Computed values

Al2Pt (Fm-3m), Na substituting for Al (Na(Al)) by optB86b-vdW on r²SCAN geometries (remark: not checked against measurements) => heat of solution of sodium (references: bulk Na and bulk Al) 1.84 eV
HfO4Si (I41/amd), Pt interstitial (Pt(i)) by G₀W₀@r²SCAN + r²SCAN relaxation energies (remark: a lower state may be missing; spin-orbit coupling matters here, and is left out; less sure for a partly filled d or f shell; the host's gap may be too narrow; not converged with the cell's size; not checked against measurements) => (0/2-) thermodynamic transition level above the valence band edge 5.57 eV, (2-/4-) thermodynamic transition level above the valence band edge 7.11 eV
the reaction CH3CH2OH* → CH2CH2OH* + H* on Rh(111) precovered with 1.9 acac per nm², 1.57 nm² cell, acac: acetylacetonate by harmonic transition-state theory on r²SCAN+rVV10//rev-vdW-DF2 (remark: the same calculation in rev-vdW-DF2 missed its lab check on clean surfaces' barriers; the slab's lower magnetic state isn't used) => log10(k_f/s⁻¹) at 200 °C 6.0, log10(k_f/s⁻¹) at 300 °C 7.0, log10(k_f/s⁻¹) at 400 °C 7.7, log10(k_rev/s⁻¹) at 300 °C, per site at unit coverages 6.4
hydroxylated monoclinic HfO2(001) surface (7.6 bridging OH/nm²), Cl atom (bonded to Hf, and to Hf of the surface; accepting an H bond from O) of intact adsorbed HfCl4, areal coverage of 0.95 per square nanometer by r²SCAN on r²SCAN+rVV10 geometries (remark: partly dissociated, with a bond stretched by over 18%) => initial-state Bader charge of Cl (no core hole) -0.66 e, Q_Bader of Cl (final state, incl. core-hole charge) 0.03 e, Bader electrons gained by the adsorbate upon core-hole creation (overestimates the charge transfer) 0.20
amorphous gallium zinc oxide with an atomic Ga:Zn ratio of 1:1, O atom (bonded to 1 Ga and 2 Zn; 3.76 Å from the defect) at interstitial H (charge +1; as a hydroxyl; nearest metals Ga at 2.4 Å, Zn at 2.7 Å, Ga at 2.8 Å, Zn at 2.8 Å and Ga at 3.4 Å) by r²SCAN (remark: not checked against measurements; a learned potential made the glass; without the cell's charged background, about 0.2 eV higher per unit of positive charge; with the core hole its sign may differ) => O 1s binding energy shift in the initial-state approximation, relative to the O mean in the pristine film 0.04 eV, defect-induced initial-state shift in the O 1s binding energy of the same atom 0.10 eV
alpha-Al2O3 (R-3c), F–N defect pair (F(O)–N(O)), charge -1, spin 1/2, about C1 symmetry, nucleus: N with 4 Al at 1.83 to 1.90 Å, part of the defect, 3.24 Å from the atom with the most spin by r²SCAN on HSE06 geometries (remark: this charge is never the stable one; in a test radical the isotropic part was over 25% off the all-electron value) => isotropic hyperfine parameter A_iso of ¹⁴N 12.7 MHz, nitrogen-14 anisotropic hyperfine parameter (A∥ − a)/2 0.80 MHz
IrO2 (P42/mnm), Cr substituting for Ir (Cr(Ir)) by optB86b-vdW on r²SCAN geometries (remark: not checked against measurements) => heat of solution of chromium (references: bulk Cr and bulk Ir) -3.36 eV
a-SiO2 on a-InGaZnO4 (model 2), Si atom (bonded to 4 O at 1.59 to 1.68 Å; 2.3 Å from the defect's centre; 2.5 Å into the amorphous SiO2 from the interface) at interstitial H (charge +1; 2.8 Å into the amorphous SiO2 from the interface) in a stack by PBEsol ΔSCF on HSE06 geometries (remark: atoms' shifts narrowly missed their lab check; one small model of the interface; the frozen core made Si's shifts 12% too large in test molecules) => XPS binding-energy shift of Si 2p from the same atom's defect-free value 1.42 eV, contribution of initial-state effects to the silicon 2p XPS shift compared with the same atom without the defect 1.33 eV, core-hole screening contribution to the Si 2p shift with respect to the same atom in the absence of the defect 0.09 eV
bare Cu(100) substrate, ordered monolayer of the phosphonic acid C11H26NO3P (R-PO(OH)2 → RPO3H* + ½ H2, R = 11-aminoundecyl), packing density 3.94 molecules/nm², 1 per supercell by r²SCAN+rVV10 on rev-vdW-DF2 geometries (remark: this kind of calculation missed its lab check; such changes were mostly too negative) => coating-induced work function change -2.42 eV
wurtzite GaN (P63mc), Al–Ca defect pair (Al(Ga)–Ca(Ga)), charge 0, spin 1/2, about C1 symmetry, nucleus: Ca with 4 N at 2.20 to 2.26 Å, part of the defect, 2.26 Å from the atom with the most spin by DD-PBE0 on HSE06 geometries => C_Q(⁴³Ca) -3.32 MHz, Voronoi atomic spin population ρ 0.040 electrons
O2Sn (P42/mnm), cleavage fracture on (101) planes, rutile form, two oxygen-terminated surfaces, layer spacing at the cut 1.03 Å before cleavage by r²SCAN => cleavage stress σ at an opening of 0.15 Å (unrelaxed) 23.9 GPa, cleavage stress σ at an opening of 0.3 Å (unrelaxed) 33.7 GPa, cleavage stress σ at an opening of 0.45 Å (unrelaxed) 35.6 GPa, cleavage stress σ at an opening of 0.6 Å (unrelaxed) 33.3 GPa, cleavage stress σ at an opening of 0.8 Å (unrelaxed) 27.8 GPa, cleavage stress σ at an opening of 1.05 Å (unrelaxed) 20.3 GPa
adsorbed SiH4 on the silicon-terminated (10-12) surface of NbSi2 already bearing 7.8 CH3O per square nanometer, supercell area of 1.53 nm² by rev-vdW-DF2 (remark: the surface itself rearranges; an adsorbed state may be short-lived; it may split as it lands) => Si-H bond length of the adsorbed species 1.49 Å
LaCl3(10-10), reaction La* + NMe3(g) → La(NMe3)* at a top La atom (originally bonded to 8 Cl), 1.96 nm² supercell by RPBE//r²SCAN+rVV10 (remark: not checked against measurements) => ΔE_uptake of the ligand -0.10 eV
glassy InGaZnO4, O atom (bonded to 1 In and 2 Zn; 3.78 Å from the defect) at an O vacancy holding one H (charge -1; as H on metal; the missing O was bonded to 2 Ga and 1 Zn; nearest metals Ga at 1.5 Å, Ga at 1.5 Å, Zn at 2.0 Å, Zn at 3.8 Å and In at 3.8 Å) by r²SCAN (remark: not checked against measurements; a learned potential made the glass; metals trap two of the electrons, and in HSE06 such forms are almost never as stable as charge +1; without the cell's charged background, about 0.2 eV higher per unit of positive charge; with the core hole its sign may differ) => O 1s binding energy shift in the initial-state approximation, relative to the O mean in the pristine film -0.67 eV, defect-induced initial-state shift in the O 1s binding energy of the same atom 0.03 eV
S-substituted polar orthorhombic Hf0.5Zr0.5O2 (Pca2_1) with S on 1.56% of the anion sites, no applied stress, one SQS realization with cell contents Hf16Zr16O63S by r²SCAN (remark: not checked against measurements) => a-axis length 5.283 Å, cell parameter b 5.070 Å, lattice constant c 5.087 Å
OH-terminated α-cristobalite SiO2(101) with 4.9 single Si-OH groups per nm², band of the bend of CH bonded to two C and Hf (mixed with the C-C stretch of CH bonded to two C and Hf; the 2nd highest in wavenumber of 5 such; 4 modes per cell) at the reacting site after the step O-H* + Hf(MeCp)2Me(OMe) → O-Hf(MeCp)2(OMe)* + CH4, 1.6 nm² surface cell by rev-vdW-DF2 (remark: such values missed their lab check in r2SCAN+rVV10; the product may have lower forms) => intensity-weighted ⟨ν̃_harm⟩ 1036 cm-1